First-principles data

formula; system; functional; total dipole moment [D]
gaseous BMe3(AsH3); name: (arsine)trimethylboron; ωB97M-V without VV10//ωB97X-D3(BJ); 0.15